Computed values

formula	symmetry	system	functional	remark	result
niobium metal	-	film, in (001) orientation,, ≈14 Å thick, Nb → Ti substitution at the outermost Nb sites	rMS-RPBEl	doubtful	work function 3.79 eV
Fe3PtNi4	Cmmm	-	r²SCAN	-	volume 11.7 Å³/atom
IrCo6Ni5	Cmmm	Pd-for-Co substitution (next to 4 Co, 2 Ir and 6 Ni), 1 of 18 replaced	r²SCAN	-	density of states within about 0.4 eV of the Fermi level 0.851 states/eV per atom; spin polarisation near the Fermi level -62.85 %; net spin moment of the cell 46.3 μB; largest spin moment on one atom 2.058 μB
AgAuS2	C2/m	(010) surface, d_slab = 3.6 Å	r²SCAN	-	work function 5.97 eV
Ti2W2AlC3	P-6m2	Cd-for-Al substitution (next to 6 Al and 6 W), doped with 25% cadmium	PBEsol	-	density of states within about 0.4 eV of the Fermi level 0.465 states/eV per atom
Ba2Y2Bi2S	I4/mmm	-	r²SCAN	-	density of states within about 0.2 eV of the Fermi level 0.973 states/eV per atom
AuNiSb	F-43m	(110) surface, d_slab = 8.5 Å	PBEsol	-	work function 4.80 eV
MnFe4Co3	R-3m	neutral missing Mn atom, supercell of 32 atoms	PBEsol	-	density of states within about 0.4 eV of the Fermi level 0.844 states/eV per atom; spin polarisation near the Fermi level 8.37 %; largest spin moment on one atom 2.715 μB
Sc2SbBi	Pbcm	(010) surface, 10.8 Å film	r²SCAN+SOC	-	work function 4.66 eV
double perovskite Ba2ZnReO6	-	neutral missing O atom, supercell of 40 atoms	PBEsol	-	net spin moment of the cell 6 μB; largest spin moment on one atom 0.907 μB
CaNi4Al8	C2/m	neutral missing Ni atom, supercell of 26 atoms	vdW-DF3-opt2	-	density of states within about 0.4 eV of the Fermi level 0.359 states/eV per atom
Ge2As2Te5	P-3m1	Mo-for-Ge substitution, 1 of 8 replaced	HSE06	doubtful: the moment doesn't fit the electron count, so bands are partly filled on this k-mesh	calculated widest gap near the Fermi level 0.400 eV; calculated gap between filled and empty levels 0.000 eV; net spin moment of the cell 3 μB; largest spin moment on one atom 2.428 μB
HfFeRhIn	F-43m	Pb substituting for In, 1 in 8	r²SCAN	-	density of states within about 0.4 eV of the Fermi level 0.556 states/eV per atom; spin polarisation near the Fermi level -7.25 %; net spin moment of the cell 18.45 μB; largest spin moment on one atom 2.540 μB
Li4OBr2	I4/mmm	-	HSE12s	-	calculated smallest direct gap 6.388 eV
Sc6ZnSe5	C2/m	(010) surface, d_slab = 5.7 Å	HSE06	-	calculated band gap 0.00 eV
WPt5	R32	(10-10) surface, d_slab = 4.2 Å	PBEsol	-	surface energy 2.41 J/m2